| formula | symmetry | case | functional | remark | formation enthalpy [eV] |
|---|---|---|---|---|---|
| TiTa2N3 | I4/mmm | neutral Ti-on-Ta antisite, 30-atom cell, from the pure elements | PET-OMat-S (machine-learned potential) | - | -1.8 |
| AlTc2 | I4/mmm | neutral H in an interstitial position (H_i), supercell of 27 atoms, under aluminum-rich conditions | PET-OMAD-S (machine-learned potential) | doubtful | 0.4 |
| ordered InGa0.5Al0.5O3 | R3 | neutral Al-on-Ga antisite defect (Al_Ga), 40-atom simulation cell, with respect to the elemental phases | PBEsol+D3(BJ) | doubtful: it includes the strain energy of another functional's geometry | -2.4 |
| Ge5Si3 | P3m1 | neutral Si vacancy (site 3 of 3), 32-atom cell, Ge-rich | rev-vdW-DF2 | doubtful: it includes the strain energy of another functional's geometry | 2.0 |
| L12 Pd3Pt | - | neutral Pt-on-Pd antisite defect (Pt_Pd), supercell of 32 atoms, under palladium-rich conditions | PET-OMat-S (machine-learned potential) | - | 0.1 |
| GeSiSn | P3m1 | neutral vacant Si site (Va_Si) (next to 4 Sn), 24-atom simulation cell, with respect to the elemental phases | PBEsol | - | 1.4 |
| PtSi2Zr | Pmma | neutral Zr-on-Pt antisite defect (Zr_Pt), 32-atom simulation cell, with respect to the elemental phases | LDA | - | 0.8 |
| ordered Ge0.5Si0.5CrTe3 | R3 | neutral Te self-interstitial (Te_i), 30-atom simulation cell, with respect to the elemental phases | r²SCAN+rVV10 | doubtful: it includes the strain energy of another functional's geometry | 1.8 |
| TiRu2Al | P4/mmm | neutral Ru-on-Al antisite, 32-atom cell, from the pure elements | PBEsol | - | 2.5 |
| Li2TaNbO6 | R3 | neutral Nb-on-Ta antisite, 40-atom cell, from the pure elements | PBEsol | doubtful: it includes the strain energy of another functional's geometry | 0.4 |
| Ge3Si3N8 | Pm | neutral Si vacancy (site 2 of 3), 42-atom cell, from the pure elements | PET-OMat-S+D3(BJ) (machine-learned potential) | - | 11.5 |
| alpha-Li3Sb | - | neutral Li-on-Sb antisite defect (Li_Sb), supercell of 24 atoms, under antimony-rich conditions | PBEsol | - | 4.7 |
| Ir2NbReTi4 | R-3m | neutral vacant Ti site (Va_Ti) (14-fold site), 32-atom simulation cell, with respect to the elemental phases | PET-MAD-S 1.6 (machine-learned potential) | - | 0.8 |
| MoS4Ta | P-6m2 | neutral vacant Ta site (Va_Ta), 24-atom simulation cell, with respect to the elemental phases | PBE+D3(BJ) | - | 5.6 |
| WMoSe4 | P-6m2 | neutral Mo vacancy, 24-atom cell, from the pure elements | PBE+D3(BJ) | - | 5.3 |
| aurostibite (AuSb2) | - | neutral Sb-on-Au antisite defect (Sb_Au), supercell of 24 atoms, under gold-rich conditions | PBEsol | doubtful: it includes the strain energy of another functional's geometry | 0.5 |